Simulation summary

1. Si vacancy with added 4 H near the interface of nitrided SiO2 on 4H-SiC(11-20), 2.2 Å on the 4H-SiC side of interface 1: HSE06 hybrid DFT (remark: one site in one model; the defect moves or rebonds away from this site; not checked against measurements) binding energy against dissociation into 4 free H atoms (positive = bound), with charge +2 conserved 12.31 eV, binding energy (positive if bound) relative to 4 free H atoms (Fermi level at the VBM of 4H-SiC) 12.87 eV